Simulation summary

At the DFT (PBEsol) level, the SnGe4STe4 (11-20) surface (R3m, No. 160) (4.2 Å film) shows a valence band maximum below the vacuum level of 4.6 eV.

As measured, SiO2 (amorphous) has an ionisation energy of 9.4 eV. At the DFT (PBEsol) level, a (0001)-oriented surface of low quartz (silica) (9.1 Å film) shows a valence band maximum below the vacuum level of 8.4 eV.